ordered CuIn0.5Al0.5O2 (space group C2/m), (010) face, film 4.6 angstroms in thickness | RPBE | EA: 3.93 eV
PtSnS4 (space group C2/m) | PBE+D3(BJ) | calculated minimum direct energy gap: 1.242 eV
CuTe2Cl, ultrathin sheet | DFT (PBE) | calculated band gap Eg: 0.85 eV
B1 PbSe, (110) face, film 4.4 angstroms in thickness | HSE06 hybrid DFT | calculated minimum direct energy gap: 2.373 eV [measured: bulk PbSe (rocksalt, Fm-3m): smallest direct gap 0.29 eV (300 K)]
BN (space group F-43m), (110) face, film 9.0 angstroms in thickness | non-SCC DFTB+LJ (tight binding) | specific surface energy: 1.73 J/m2
ordered W0.5Mo0.5SeTe (space group Pm) | rev-vdW-DF2 | unit-cell parameter a: 5.902 Å | b-axis lattice constant: 3.418 Å | unit-cell edge length c: 7.165 Å
Cu3Ni (space group Pmmm) | PET-MAD-S 1.6 (machine-learned potential) | atomic volume: 11.1 A^3/atom
CrAgTe2 (space group R3m), neutral tellurium vacancy (VTe) (4-fold site), 28-atom supercell | DFT (PBE) | average nearest-neighbor outward relaxation at the defect site: 0.113 Å | greatest distance moved by any host atom: 0.202 Å
Li3As (space group Pm-3m), (111) face, film 9.1 angstroms in thickness | DFT (PBEsol) | mean NN distance: 2.691 Å | extent of the slab's atomic coordinates along the surface normal: 6.756 Å | minimum atomic pair distance r_min: 2.682 Å
HfS2, ultrathin sheet | DFT-LDA | EA: 5.40 eV
O'3-NaNiO2 (space group C2/m), (100) surface, 5.0 Å film | vdW-DF-cx (remark: doubtful: it includes the strain energy of another functional's geometry) | specific surface energy: 1.20 J/m2
Ti2CN (space group P4/mmm), (110) face, film 4.2 angstroms in thickness | DFT (PBEsol) | mean NN distance: 2.061 Å | extent of the slab's atomic coordinates along the surface normal: 2.212 Å | minimum atomic pair distance r_min: 2.027 Å
Ca2SrAsBr3 (space group P4/mmm) | DFT (PBEsol) | harmonic mean of the directional hole effective masses: 0.305 mₑ | GH: 22.64 GPa | E_VRH: 56.09 GPa | highest Γ-point phonon frequency of the simulation cell: 179.3 cm^-1 | alloy formation enthalpy from the Pm-3m parent compounds Ca3AsBr3 and Sr3AsBr3: 17.25 meV/atom | Poisson's ratio (Voigt–Reuss–Hill average): 0.239
ordered HfSe0.25S1.75 (space group P3m1) | PBE+D3(BJ) | K0: 38 GPa
SnSi5 (space group P3m1) | r2SCAN meta-GGA | heat of formation: 0.11 eV/atom
AlMg2N2I (space group I-4m2), lithium atom occupying a magnesium lattice site (LiMg) (4-fold site), 1 in every 10 substituted | SevenNet-0 (machine-learned potential) | energy of substitution: 1.38 eV